First-principles data

Crystal; Symmetry; Method; Remark; Energy of formation [eV/atom]
ZrTe3; P21/m; HSE06+D3(BJ); doubtful: it includes the strain energy of another functional's geometry; -0.85